First-principles data

crystal; space group; system; functional; remark; result; measured
Ga₂InAl₂N₅; R3m, rhombohedral; -1% biaxial strain parallel to (0001); DFT (PBE); -; calculated VBM–CBM gap 1.5 eV; -
SnMoSe4; -; sheet; hybrid DFT (HSE06); doubtful: this k-mesh is coarse for a metal; WF 5.7 eV; -
Al₆PAs₅; Pm, monoclinic; -1.5% biaxial strain parallel to (001); DFT (r2SCAN); -; "length of lattice vector a 6.805 Å; b-axis length 3.931 Å; c-axis length 9.843 Å; density 3.579 g/cm^3; avg. NN distance rNN 2.409 Å; shortest Al nearest-neighbour distance 2.371 Å"; -
Fe₆PtCo; P4/mmm, tetragonal; +1.5% biaxial strain parallel to (110); DFT (PBE); -; net magnetic moment μ 2.3 μB per atom; -
NbMo₃; Pm-3m, cubic; -; DFT (PBE); -; "density 9.491 g/cm^3; avg. NN distance rNN 2.866 Å; length of lattice vector a 4.054 Å; average Mo-site bond length (12 nearest neighbors) 2.866 Å"; -
HfTiZr2O8; I-42m; -; DFT (PBEsol); -; electron effective mass m* 2.95 m_0; -
wurtzite beryllium selenide; -; -; DFT (r2SCAN); -; bulk elastic modulus 80 GPa; BeSe (F-43m): bulk modulus = 92.2 GPa
cadmium selenide; Fm-3m, cubic; -; DFT (PBEsol); -; bulk elastic modulus 72 GPa; bulk modulus = 74 GPa (6-coordinate, high-pressure phase)
Pb₂BiTaO₆; Pmm2, orthorhombic; pressurized to 6 GPa; rev-vdW-DF2; -; "maximum first-shell bond length around bismuth 2.315 Å; dilatation ΔV/V -8.800 %"; -
ScLiSn; F-43m, cubic; -; PET-MAD-S 1.6 (machine-learned potential); -; mean atomic volume 21 Å^3/atom; -
WPt; R-3m; -; DFT (PBEsol); -; "density 20.68 g/cm^3; avg. NN distance rNN 2.773 Å; length of lattice vector a 2.773 Å; c-axis length 13.71 Å; average Pt-site bond length (12 nearest neighbors) 2.781 Å"; -
PbCdSeTe; R3m, rhombohedral; -; DFT (LDA); -; heat of formation -0.4 eV/atom; -
Sr₂Zr₂P₃Cl₃; Amm2, orthorhombic; -; PET-OMAD-S (machine-learned potential); -; softest optical mode frequency at q = 0 (negative if unstable) -50.58 cm⁻¹; -
ZrTi₃Si₂Ge₂; Pm, monoclinic; -; DFT (r2SCAN); -; heat of formation -0.8 eV/atom; -
SnPb₂CGe₂; P3m1, trigonal; -; DFT (LDA); -; electronic DOS in a window of about ±0.2 eV centered on the Fermi energy 0.404 states/eV per atom; -
B2 TiRu; Pm-3m; at 6 GPa; DFT (LDA); without LO-TO splitting; maximum zone-center phonon frequency (no LO-TO splitting) 246 cm⁻¹; -